## RaRuO3 [No. 221]
r²SCAN results
incompressibility: 163 GPa

## (10-11) CdTi4N3 surface [No. 194]
r²SCAN results
γ_surf: 1.89 J m-2